When a tin substitutional on silicon in Al4Pd2LaSi [P4/nmm] (site fraction 1/4) is calculated with r²SCAN, the mean density of states in a window of roughly ±0.4 eV centred on E_F is 0.337 states/eV per atom.
We ran optB86b-vdW on Al3Cu2 [P-3m1] and found that its mean density of states in a window of roughly ±0.4 eV centred on E_F is 0.265 states/eV per atom.
When a tin substitutional on arsenic (site 2 of 3) in Ga6As5Sb [Pmm2] (site fraction 1/20) is calculated with r²SCAN+SOC (remark: doubtful: it includes the strain energy of another functional's geometry), the energy of substitution is 1.59 eV.
When a (100)-oriented La4BBrCl4 surface [C2/m] (thickness t = 8.6 Å) is calculated with MS-PBEl, the mean density of states in a window of roughly ±0.2 eV centred on E_F is 0.440 states/eV per atom.
When a (010)-oriented Al4CuRu4Nb surface [Amm2] (thickness t = 8.4 Å) is calculated with r²SCAN, the mean density of states in a window of roughly ±0.2 eV centred on E_F is 0.441 states/eV per atom.
We ran optPBE-vdW on a neutral In vacancy (site 3 of 3) in In3Al5N8 [Cm] (48-atom cell) and found that its total spin magnetic moment of the cell is 3.001 μ_B and its highest spin magnetic moment among all atomic sites is 0.450 μ_B.
When an iron substitutional on manganese in A-site-ordered perovskite Mn4Cu3CaO12 (x_Fe = 25%) is calculated with HSE (remark: doubtful: the moment doesn't fit the electron count, so bands are partly filled on this k-mesh), the calculated maximum gap around the Fermi energy is 1.053 eV, the calculated HOMO-LUMO energy gap ΔE_HL is 0.000 eV, the total spin magnetic moment of the cell is 10.75 μ_B and the highest spin magnetic moment among all atomic sites is 3.906 μ_B.
We ran GGA-PBEsol on a (110)-oriented MnW3V4 surface [P4/mmm] (thickness t = 10.6 Å) and found that its mean density of states in a window of roughly ±0.2 eV centred on E_F is 0.832 states/eV per atom.
We ran OFR2 on O substituting for N (next to 5 Sc and 1 Ti) in Sc3TiN4 [Cmmm] (1 in 16) and found that its mean density of states in a window of roughly ±0.4 eV centred on E_F is 0.218 states/eV per atom.
When a (100)-oriented FeB surface [Cmcm] (thickness t = 4.2 Å) is calculated with PBEsol+DMFT, the maximum PM-phase persistent d-shell moment is 1.518 μ_B, the maximum equal-time d-shell moment is 2.186 μ_B and the quasiparticle mass renormalization is 2.919.
When Mn substituting for Hg in Cu2HgSnTe4 [I-42m] (1 in 4) is calculated with LDA (remark: doubtful: it includes the strain energy of another functional's geometry), the energy of substitution is 0.58 eV.
We ran GGA-PBEsol on InAu6Cu2 [Immm] and found that its volume is 16.3 Å3/atom.
When a ruthenium substitutional on tantalum in trirutile VTa2O6 (site fraction 1/8) is calculated with r²SCAN (remark: not the ground state), the total spin magnetic moment of the cell is 9 μ_B and the highest spin magnetic moment among all atomic sites is 1.914 μ_B.
When a germanium substitutional on bismuth in BiAg4Sb [F-43m] (site fraction 1/4) is calculated with LDA (remark: doubtful: it includes the strain energy of another functional's geometry), the energy of substitution is 0.71 eV.
We ran rev-vdW-DF2 on ZnPdAgCa2 [C2/c] and found that its mean density of states in a window of roughly ±0.4 eV centred on E_F is 0.501 states/eV per atom.
When CuAuNi2 [I-4m2] is calculated with LDA (remark: doubtful: it includes the strain energy of another functional's geometry), the formation energy is 0.10 eV/atom.